DFT results

indium rhenium oxide (In₆ReO₁₂) in R3̄, V_{O}⁰ center (3-fold site), 38-atom cell, chemical potentials of the pure elements by PBEsol -> formation energy 3.76 eV